First-principles data

bare (-111)-oriented monoclinic ZrO2 surface, ordered monolayer of the thiol C11H22S (R-SH → RS* + H*, R = undec-10-enyl, H* on a surface anion), Γ = 2.25 molecules nm⁻², 1/cell; rev-vdW-DF2 (remark: this kind of calculation missed its lab check; such tilts were far too large); tilt angle of the tails relative to the surface normal 68 °